Calculated properties

Crystal, Space group, Case, Method, Remark, Result
HCOOH* → COOH* + H* on Mo(110) precovered with 8.9 Cl/nm², -, 1.12 nm² of surface per periodic cell, r2SCAN+rVV10//rev-vdW-DF2, "the same calculation in rev-vdW-DF2 missed its lab check on clean surfaces' barriers; the layer rearranges into a higher form than its reference, and a lower one may exist; it binds differently on the clean surface", "energy of the transition state less that on the clean surface, both relative to the gas 2.27 eV"
bare Ru(0001), -, "O atom (in C4CrO4; bonded to C, and to Ru of the surface; O-C 1.22 Å, O-surface Ru 2.19 Å) of reacted Cr(CO)6 (split into C4CrO4 (on Ru) and 2 × CO (on Ru)), coverage 0.99 per nm²", r2SCAN ΔSCF on r2SCAN+rVV10 geometries, "its lab check passed, but had no case like this; other products may be lower", "core-level O 1s binding energy (from the Fermi level, calibrated to one measured line) 530.88 eV"
gaseous hfac⁻, -, "singlet, anion of: the neutral radical of the hexafluoroacetylacetonato ligand", ωB97X-D3(BJ), -, Hirshfeld charge on each O atom -0.32 e; least positive Hirshfeld charge on one C atom that bears no H 0.03 e; most positive Hirshfeld charge on one C atom that bears no H 0.19 e; Hirshfeld charge on the CH group -0.20 e; Hirshfeld charge on each F atom -0.10 e
gaseous Mo(NMe2)4, -, name: tetrakis(dimethylamido)molybdenum, binary-encounter-Bethe (BEB) theory on Hartree-Fock orbitals with an ωB97M-V threshold, not checked against measurements; its ionization threshold is unsure; Hartree-Fock's electronic state may differ from DFT's, total electron-impact ionization cross section at 8 eV 0.904 Å²; total electron-impact ionization cross section at 10 eV 1.96 Å²; total electron-impact ionization cross section at 12 eV 3.45 Å²; total electron-impact ionization cross section at 15 eV 6.54 Å²; total electron-impact ionization cross section at 20 eV 14.1 Å²; total electron-impact ionization cross section at 30 eV 25.6 Å²
Zn in place of one Si atom 0.6 Å below the Si-terminated hexagonal MoSi2(10-11) surface, -, -, rev-vdW-DF2, -, height of Zn above the clean surface's top atoms -0.34 Å; displacement of Zn from the lattice site 0.25 Å; distance from Zn to the nearest Si 2.59 Å; distance from Zn to the nearest Mo 2.68 Å; Bader charge of Zn 0.11 e; largest displacement of a host atom 0.12 Å
amorphous HfO2 with 6.7 OH per nm², -, "surface Hf atom (bonded to 6 O, and to O of the adsorbate; 3.7 Å below the adsorbate-free surface's top heavy atom) beside reacted HCHO (turned into CH3O2 (with OH from the slab, on Hf)), coverage 0.84 per nm²", r2SCAN ΔSCF on r2SCAN+rVV10 geometries, "its lab check passed, but had no case like this; one small patch, and a learned potential made the glass; its calibration, in a metal, may not carry over; other products may be lower; less sure for a transition metal in a compound", "core-level Hf 4f7/2 binding energy (from the vacuum level of the adsorbate-free surface, calibrated to one measured line) 21.04 eV"
the gas-phase reaction GaH2Br → GaH + HBr, -, -, CCSD(T)//PBE0-D3(BJ), not checked against measurements, reaction enthalpy at 298 K 185.7 kJ/mol
AlN, -, "N-site Ge, μ_tot(q = +4) = 1 μB, μ_tot(q = +3) = 2 μB", HISS + one-dimensional multiphonon theory with HSE06 coupling, "one charge is never the lowest (negative U); an unsure charge correction; from an extrapolated curve; the repulsion is overstated; depends on where the coupling is taken; such values missed their lab check badly, and real capture can be far faster", direct multiphonon capture cross-section at 300 K (hole capture at charge +3) 4e-22 cm²
GaInO₄Zn, "P2/m, #10", "vacancy-N pair (V_O–N_O), no cation disorder, O site with first shell of 2 Ga + 2 Zn at mean distance 1.99 Å and O site with first shell of 2 Ga + 2 Zn at mean distance 1.99 Å, net spin moment 1 μB in charge state +2 and 0 μB in charge state +1, charge state +2 being a metastable configuration", HSE06 + one-dimensional multiphonon theory, "the pair isn't bound at some charges; other routes probably dominate; depends on where the coupling is taken; such values missed their lab check badly, and real capture can be far faster", direct multiphonon capture cross-section at 300 K (electron capture at charge +2) 3.5e-22 cm²; direct multiphonon capture cross-section at 150 K (electron capture at charge +2) 2.5e-23 cm²; direct multiphonon capture cross-section at 450 K (electron capture at charge +2) 3.3e-21 cm²; direct multiphonon capture coefficient at 300 K (electron capture at charge +2) 8.3e-15 cm³/s; activation energy of the capture cross-section near 300 K (electron capture at charge +2) 0.13 eV
"CHCHCHCHCHC_ad → CHCHCCHCHC_ad + H_ad on TiSi₂(021) (C49 phase, Si termination, axes b > c > a)", -, -, harmonic transition-state theory on RPBE//rev-vdW-DF2, "the barrier may be far too high, as the path may not begin at the reactant's lowest pose", log10 of the forward rate constant in s⁻¹ (200 °C) 6.1; log10 of the forward rate constant in s⁻¹ (300 °C) 7.4; log10 of the forward rate constant in s⁻¹ (400 °C) 8.3
gaseous P(CF3)3, -, name: tris(trifluoromethyl)phosphine, ωB97X-D3(BJ), -, zero-point energy 1.234 eV
gaseous SbCl2I, -, name: dichloroiodoantimony, binary-encounter-Bethe (BEB) theory on Hartree-Fock orbitals with an ωB97M-V threshold, not checked against measurements, "electron-impact ionization rate coefficient (Maxwellian electrons, kT = 2 eV) 4.9e-16 m³/s; electron-impact ionization rate coefficient (Maxwellian electrons, kT = 3 eV) 4e-15 m³/s; electron-impact ionization rate coefficient (Maxwellian electrons, kT = 5 eV) 2.5e-14 m³/s; electron-impact ionization rate coefficient (Maxwellian electrons, kT = 10 eV) 1.2e-13 m³/s"
cubic diamond (C), -, "substitutional Pd, q = +1, S = 1/2, n_def = 1 × 10²⁰ cm⁻³, no scattering by free electrons or holes", HSE06 (partly with r2SCAN force constants) + T-matrix and Boltzmann transport, "the same calculation in r2SCAN missed its lab check on dopants that give free carriers; leaves out scattering by the defect's spin or reorientation; rough, as its spin state depends on the k-points", mean phonon-defect scattering rate from the mass change alone (4 THz) 4.2 ns⁻¹; mean phonon-defect scattering rate from the mass change alone (6 THz) 56 ns⁻¹; mean phonon-defect scattering rate from the mass change alone (8 THz) 810 ns⁻¹; mean phonon-defect scattering rate from the mass change alone (12 THz) 130 ns⁻¹; mean phonon-defect scattering rate from the mass change alone (16 THz) 64 ns⁻¹; mean phonon-defect scattering rate from the mass change alone (24 THz) 75 ns⁻¹
alpha-quartz O₂Si, "P3₂21, #154", "O-site C, μ_tot(q = +2) = 0 μB, μ_tot(q = +1) = 1 μB", HISS, one charge is never the lowest (negative U), mass-weighted displacement ΔQ between the charge states (+2/+1) 1.69 amu^½ Å; largest displacement of an atom between the charge states (+2/+1) 0.13 Å
Al(CH3CH(CH2)CH3)3 adsorbed on Al-terminated γ-TiAl(110), -, -, rev-vdW-DF2, "this method missed its lab check on binding energies; some starts fell apart, so it may be short-lived", harmonic free energy of adsorption at 10 Pa (200 °C) 0.44 eV; harmonic free energy of adsorption at 10 Pa (300 °C) 0.75 eV; harmonic free energy of adsorption at 10 Pa (400 °C) 1.06 eV
surface reaction CH₃C(O)NCH(ads) + O(ads) → CH₃C(O)NC(ads) + OH(ads) on Co(0001), -, -, harmonic transition-state theory on rev-vdW-DF2, "this method missed its lab check on barriers; a lower path, on which other bonds change too, may exist", "log10 of the forward rate constant in s⁻¹ (200 °C, per site at unit coverages) -0.3; log10 of the forward rate constant in s⁻¹ (300 °C, per site at unit coverages) 2.1; log10 of the forward rate constant in s⁻¹ (400 °C, per site at unit coverages) 3.8; log10 of the backward rate constant in s⁻¹ (300 °C, per site at unit coverages) 1.4"
gaseous GaC8ClH19N in the saturated vapor over solid Ga2(NEt2)2(tBu)2Cl2, -, "P1̄ phase, molecular solid, 1 formula unit in each primitive cell", r2SCAN-D4//rev-vdW-DF2, "the same calculation in rev-vdW-DF2 missed its lab check on differences between like compounds; melting and decomposition are ignored; this method overstates metal-organics' vapor pressures, on average over tenfold; a very soft mode may overstate the entropy and pressure", mole fraction (at the temperature where the vapor pressure is 1 Torr) 8.7e-05
bare CoO(100), -, "ligand transfer O* + Hhfac → O-H* + hfac*, which hands hfac to a top Co atom (originally bonded to 5 O), 1.42 nm² cell", r2SCAN+rVV10, not checked against measurements; no saddle was found, activation barrier (from the start of the path) 0.00 eV
Mo3Si, Pm-3n, "interstitial H, another low site, H next to 3 Mo and 1 Si, 1.75 Å from the nearest ideal Si site", r2SCAN meta-GGA, -, shortest H-Mo distance 1.82 Å; shortest H-Si distance 1.87 Å
nitrided SiO₂/4H-SiC(112̄0), -, Si atom (bonded to 4 O at 1.58 to 1.61 Å; 2.0 Å into the amorphous SiO2 from the interface) in a stack, HSE06 ΔSCF, atoms' shifts narrowly missed their lab check; one small model of the interface; the frozen core made Si's shifts 12% too large in test molecules; includes this model's interface dipole, core-level Si 2p binding-energy shift (relative to the mean line inside the 4H-SiC) 2.23 eV
W(110) with adsorbed TiF₄ and no other surface species or termination layer, -, 0.88 intact molecules per nm², r2SCAN+rVV10, -, shortest bond from adsorbate Ti to surface W 2.63 Å; shortest bond from adsorbate F to surface W 2.08 Å; largest change in Ti-F bond length on adsorption 0.231 Å
CHNC* → CH* + CN* on Ni-terminated δ-Ni₂Si(100) (b < a < c), -, -, rev-vdW-DF2, this method missed its lab check, activation barrier from the adsorbed reactant 0.73 eV
gaseous MoCl2(OEt)⁻, -, "quintet, anion of: dichloro(ethoxo)molybdenum", ωB97X-D3(BJ), -, zero-point energy 1.950 eV
N(CH₃)₂ adlayer on the Si-terminated NiSi₂ (111) facet, -, 1.15 nm² of surface per periodic cell, rev-vdW-DF2, not checked against measurements, "mean formation energy per adsorbate (6.1 per nm², against CH4(g), NH3(g) and H2(g)) 1.68 eV"
amorphous InGaZnO_x (In/Ga/Zn molar ratio 3/1/2), -, "O atom (bonded to 2 In and 2 Zn; 2.71 Å from the defect) at an O vacancy holding one H (charge +1; as H on metal; the missing O was bonded to 2 In, 1 Ga and 1 Zn; nearest metals Zn at 1.8 Å, In at 2.0 Å, In at 2.1 Å, Ga at 2.8 Å and Ga at 3.5 Å)", r2SCAN meta-GGA, "not checked against measurements; a learned potential made the glass; without the cell's charged background, about 0.2 eV higher per unit of positive charge; with the core hole its sign may differ", initial-state O 1s binding-energy shift (relative to its element's mean in the defect-free film) -0.18 eV; initial-state O 1s binding-energy shift (relative to the same atom without the defect) -0.06 eV
3-layer WS₂ nanosheet with AbA–BcB–CbC interlayer registry, -, "stacking notation starts at the bottom, capitals mark anions", DFT-LDA, not checked against measurements, spacing between the facing atomic planes of layers 1 and 2 (from the bottom) 2.939 Å; spacing between the facing atomic planes of layers 2 and 3 (from the bottom) 2.944 Å
ReSi, P213, r2SCAN structure, HSE06 + Boltzmann transport with a constant mean free path, the same calculation in r2SCAN missed its lab check; the mean Hall coefficient's sign depends on the scattering that is assumed, ordinary weak-field Hall coefficient at 295 K (negative if electron-like) 0.273 ×10⁻¹⁰ m³/C
gas-phase reaction Te(NHtBu)2 → Te(NHtBu) + NHtBu, -, -, PBE0-D3(BJ), -, Te-N distance to the leaving ligand in the reactant 2.007 Å; total Wiberg-Mayer bond order to the leaving ligand 0.90; relaxed force constant of the bond that breaks 249 N/m; Bader charge on the leaving ligand in the reactant -0.46 e; electronic dissociation energy to unrelaxed fragments 227 kJ/mol
isolated neutral Co–As diatomic system, -, "lowest state found, repulsive part of V(R), classical collision of moving As with stationary Co, lab-frame projectile energy", scalar-relativistic r2SCAN, not checked against measurements, nuclear stopping cross section (at 227 eV) 401 eV Å²; nuclear stopping cross section (at 681 eV) 768 eV Å²; nuclear stopping cross section (at 2271 eV) 1370 eV Å²; nuclear stopping cross section (at 6814 eV) 2080 eV Å²
dissociative electron attachment to gas-phase CCl₂ yielding CCl⁻ + Cl, -, -, PBE0-D3(BJ)//ωB97X-D3(BJ), not checked against measurements, thermochemical threshold energy at 0 K 2.08 eV
gas-phase reaction Ru(dmae)2 → Ru(dmae) + dmae, -, dmae: 2-dimethylaminoethoxo, r2SCAN-D4//PBE0-D3(BJ), not checked against measurements; a ground state's spin is unsure, bond dissociation enthalpy at 298 K 472.4 kJ/mol
gas-phase dissociative ionization e⁻ + SiCl2(NMe2)2 → SiCl2(NMe2) + NMe2⁺ + 2 e⁻, -, -, r2SCAN-D4//ωB97X-D3(BJ), "not checked against measurements; a ground state's spin is unsure; the ion is taken intact, though it has a lower isomer", thermochemical threshold energy at 0 K 12.40 eV